Calculated properties

| Formula | Symmetry | Method | Result |
|---|---|---|---|
| FrNaCdSe2 | I-4m2 | r2SCAN+rVV10 shifted to the HSE06 gap | index of refraction at 589 nm for light polarized perpendicular to the c-axis 2.46; refractive index at 589 nm for light polarized along c 2.52 |
| U2YBa3O9 | Cm | r2SCAN+U shifted to the HSE06 gap | index of refraction at 24° to the a-axis for a wavelength of 589 nm 2.10; refractive index (589 nm, 23° from c) 2.17; refractive index n along [010] at λ = 589 nm 2.22 |
| NaAgCoBr4 | I-4 | r2SCAN+U+rVV10 shifted to the HSE06 gap | index of refraction at 589 nm for light polarized perpendicular to the c-axis 1.88; refractive index at 589 nm for light polarized along c 1.79 |
| USr2CsO5 | Immm | r2SCAN+U shifted to the HSE06 gap | RI at 589 nm (along a) 1.88; refractive index n along [010] at λ = 589 nm 1.90; refractive index at 589 nm for light polarized along c 1.96 |
| VCrF5 | C2/c | r2SCAN+U shifted to the HSE06 gap | principal refractive index at 589 nm (axis close to the bc-plane normal) 1.59; refractive index (589 nm, 6° from c) 1.61; refractive index n along [010] at λ = 589 nm 1.84 |
| ZnNa2Cl2F2 | C2/m | r2SCAN shifted to the HSE06 gap | index of refraction at 57° to the a-axis for a wavelength of 589 nm 1.57; refractive index (589 nm, 26° from c) 1.63; refractive index n along [010] at λ = 589 nm 1.65 |
| MnLi5N4 | Pmmn | r2SCAN shifted to the HSE06 gap | RI at 589 nm (along a) 3.04; refractive index n along [010] at λ = 589 nm 3.03; refractive index at 589 nm for light polarized along c 2.97 |
| NaLiFePO4F | Pnma | r2SCAN+U shifted to the HSE06 gap | RI at 589 nm (along a) 1.63; refractive index n along [010] at λ = 589 nm 1.62; refractive index at 589 nm for light polarized along c 1.63 |
| WScF6 | R-3 | r2SCAN+U shifted to the HSE06 gap | index of refraction at 589 nm for light polarized perpendicular to the c-axis 1.60; refractive index at 589 nm for light polarized along c 1.61 |
| USrRa2O6 | P21/c | r2SCAN shifted to the HSE06 gap + spin-orbit coupling | refractive index n along [010] at λ = 589 nm 1.96; refractive index (589 nm, 46° from c) 1.96; index of refraction at 11° to the a-axis for a wavelength of 589 nm 1.97 |
| SnUTl2S4 | P2/m | r2SCAN+rVV10 shifted to the HSE06 gap | refractive index (589 nm, 6° from c) 3.10; principal refractive index at 589 nm (axis close to the bc-plane normal) 3.45; refractive index n along [010] at λ = 589 nm 3.65 |
| Cs2GeI2Br2 | I4/mmm | r2SCAN+rVV10 shifted to the HSE06 gap | index of refraction at 589 nm for light polarized perpendicular to the c-axis 2.95; refractive index at 589 nm for light polarized along c 2.06 |